Task: estimate the r2SCAN+rVV10 result for a tin-for-antimony substitution in Mn2SrSb2 (P-3m1, trigonal) (1/12 substitution) (remark: doubtful).
Answer: total magnetization of the cell 0.333 μB and largest local magnetic moment (spin contribution) 4.355 μB

Q: What does HSE06 give for a neutral aluminum self-interstitial in Al8PAs5Sb2 (Pm, monoclinic) (periodic cell with 48 atoms) (remark: doubtful)?
A: The total magnetization of the cell is 0.250 μB and the largest local magnetic moment (spin contribution) is 0.008 μB.

Q: What does r2SCAN+D3(BJ)-ATM give for an antimony-for-hafnium substitution (4-fold site) in ZrHfS3Te (P2/m, monoclinic) (1/4 substitution) (remark: doubtful)?
A: The total magnetization of the cell is 0.375 μB and the largest local magnetic moment (spin contribution) is 0.055 μB.

Task: estimate the LDA result for Bi substituting for S in SnS2 (C2/m) (1 in 24).
Answer: total magnetization of the cell 1 μB and largest local magnetic moment (spin contribution) 0.808 μB

Task: estimate the r2SCAN result for a cobalt-for-silicon substitution in Fe5Si3 (P63/mcm, hexagonal) (1/12 substitution).
Answer: total magnetization of the cell 42.58 μB

Task: estimate the r2SCAN result for a zinc-for-copper substitution in CuNi2Ru (Cm, monoclinic) (1/9 substitution) (remark: doubtful).
Answer: total magnetization of the cell 18.02 μB

Task: estimate the mBEEF result for a lead-for-tantalum substitution in VTa2O6 (P42/mnm, tetragonal) (1/8 substitution) (remark: not the ground state).
Answer: total magnetization of the cell 8.999 μB and largest local magnetic moment (spin contribution) 2.189 μB

Q: What does r2SCAN+D3(BJ)-ATM give for a chlorine-for-oxygen substitution (2-fold site) in VMgO3 (Cmcm, orthorhombic) (1/18 substitution)?
A: The total magnetization of the cell is 7 μB and the largest local magnetic moment (spin contribution) is 1.559 μB.

Q: What does PBEsol+U give for a neutral H interstitial in NiBi2PtO6 (R3) (30-atom cell)?
A: The total magnetization of the cell is 5 μB and the largest local magnetic moment (spin contribution) is 1.728 μB.

Task: estimate the r2SCAN+D3(BJ)-ATM result for a germanium-for-nitrogen substitution (site 3 of 4) in In3N2P (P1, triclinic) (1/8 substitution) (remark: doubtful).
Answer: total magnetization of the cell 0.219 μB and largest local magnetic moment (spin contribution) 0.094 μB

Q: What does PBEsol+U+SOC give for a manganese-for-silicon substitution in Si2CN4 (Aea2, orthorhombic) (doped with 25% manganese)?
A: The total magnetization of the cell is 2.999 μB, the largest local magnetic moment (spin contribution) is 3.243 μB and the maximum magnitude of the site-projected orbital moment is 0.030 μB.

Task: estimate the r2SCAN result for a manganese-for-zinc substitution (site 1 of 2) in Zn2CdMg2O5 (Imm2, orthorhombic) (1/10 substitution).
Answer: total magnetization of the cell 5 μB and largest local magnetic moment (spin contribution) 4.151 μB

Q: What does r2SCAN+rVV10 give for neutral aluminum on the manganese site in AlCr3Mn2S8 (R-3m, rhombohedral) (periodic cell with 28 atoms)?
A: The total magnetization of the cell is 3.995 μB and the largest local magnetic moment (spin contribution) is 4.270 μB.

Task: estimate the r2SCAN+D3(BJ) result for a bromine-for-sulfur substitution (site 7 of 8) in ordered Mg0.25Zn0.75S (P3m1, trigonal) (1/24 substitution) (remark: doubtful).
Answer: total magnetization of the cell 0.000 μB and largest local magnetic moment (spin contribution) 0.000 μB

Q: What does r2SCAN give for a platinum-for-silver substitution (next to 3 Te) in Ag2Rb2SeTe (P-6m2, hexagonal) (1/8 substitution) (remark: doubtful: the moment doesn't fit the electron count, so bands are partly filled on this k-mesh)?
A: The total magnetization of the cell is 0.556 μB and the largest local magnetic moment (spin contribution) is 0.182 μB.

Q: What does HSEsol give for a neutral Mn vacancy in beta-MnO2 (P42/mnm) (24-atom cell)?
A: The total magnetization of the cell is 3 μB and the largest local magnetic moment (spin contribution) is 2.488 μB.

Q: What does PBEsol give for a neutral yttrium-site vacancy (site 3 of 4) in GaScY6N8 (P2/m, monoclinic) (periodic cell with 32 atoms) (remark: doubtful)?
A: The total magnetization of the cell is 0.259 μB and the largest local magnetic moment (spin contribution) is 0.061 μB.

Task: estimate the r2SCAN result for a gallium-for-silicon substitution (3-fold site) in Ba2Si (P31m, trigonal) (1/9 substitution).
Answer: total magnetization of the cell 1 μB and largest local magnetic moment (spin contribution) 0.339 μB

Task: estimate the WC result for Pt substituting for Ge in GeSe2 (I-42d) (1 in 16).
Answer: total magnetization of the cell 2 μB and largest local magnetic moment (spin contribution) 0.486 μB

Q: What does r2SCAN+D3(BJ) give for F substituting for O (site 1 of 2) in BaO2 (Cmce) (1 in 16)?
A: The total magnetization of the cell is 1 μB and the largest local magnetic moment (spin contribution) is 0.264 μB.

Task: estimate the rev-vdW-DF2 result for a gold-for-tungsten substitution in tungstenite (WS2) (P63/mmc, hexagonal) (1/8 substitution) (remark: doubtful).
Answer: total magnetization of the cell 0.176 μB and largest local magnetic moment (spin contribution) 0.038 μB

Task: estimate the PBEsol result for a hafnium-for-calcium substitution in Al4CaO7 (C2/c, monoclinic) (1/4 substitution) (remark: doubtful).
Answer: total magnetization of the cell 0.464 μB and largest local magnetic moment (spin contribution) 0.254 μB

Q: What does PBEsol give for neutral lithium in an interstitial position in ZrCs2Br5I (I4mm, tetragonal) (periodic cell with 36 atoms)?
A: The total magnetization of the cell is 1 μB and the largest local magnetic moment (spin contribution) is 0.199 μB.

Task: estimate the r2SCAN result for a hafnium-for-copper substitution in Cu2MgSiS4 (Pmn21, orthorhombic) (1/8 substitution).
Answer: total magnetization of the cell 1 μB

Q: What does EV93 give for a molybdenum-for-tantalum substitution in TaLaBa2O6 (C2/m, monoclinic) (1/4 substitution)?
A: The total magnetization of the cell is 1.002 μB and the largest local magnetic moment (spin contribution) is 0.795 μB.

Task: estimate the PBEsol+U result for an antimony-for-titanium substitution in TiZrBa2O6 (P4mm, tetragonal) (1/4 substitution).
Answer: total magnetization of the cell 1 μB and largest local magnetic moment (spin contribution) 0.541 μB

Task: estimate the TASK result for a niobium-for-germanium substitution in post-perovskite MgGeO3 (Cmcm, orthorhombic) (1/6 substitution).
Answer: total magnetization of the cell 1 μB and largest local magnetic moment (spin contribution) 0.765 μB

Task: estimate the TASK result for Se substituting for Br (site 1 of 2) in Li2BrI (Cm) (1 in 12).
Answer: total magnetization of the cell 1 μB and largest local magnetic moment (spin contribution) 0.379 μB

Task: estimate the SOGGA11 result for a nitrogen-for-oxygen substitution (site 2 of 2) in Sn2TiO6 (P42/mnm, tetragonal) (1/24 substitution).
Answer: total magnetization of the cell 0.999 μB and largest local magnetic moment (spin contribution) 0.589 μB

Task: estimate the optPBE-vdW result for neutral magnesium on the gold site in Au2MgO4 (C2/c, monoclinic) (periodic cell with 28 atoms) (remark: doubtful: the moment doesn't fit the electron count, so bands are partly filled on this k-mesh).
Answer: total magnetization of the cell 0.780 μB and largest local magnetic moment (spin contribution) 0.080 μB

Task: estimate the HSE06 result for a neutral phosphorus-site vacancy (site 2 of 3) in ordered GaP0.75Sb0.25 (R3m, rhombohedral) (periodic cell with 32 atoms) (remark: doubtful).
Answer: total magnetization of the cell 0.250 μB and largest local magnetic moment (spin contribution) 0.047 μB

Task: estimate the r2SCAN result for neutral tellurium on the gallium site (next to 1 In, 1 Se and 2 Te) in a sheet of Ga2In6TeSe7 (periodic cell with 32 atoms).
Answer: total magnetization of the cell 1 μB and largest local magnetic moment (spin contribution) 0.347 μB